Simulation summary

PBE+U predicts that Ba4MnTaO8 (Cmmm, orthorhombic) has a calculated gap between filled and empty bands at the mesh's k-points, which can be wider than the band gap (0 if under 0.1 eV) of 1.38 eV.
r²SCAN gives SrNi2Cr2O8 (P1) a calculated gap between filled and empty bands at the mesh's k-points, which can be wider than the band gap (0 if under 0.1 eV) of 0.00 eV.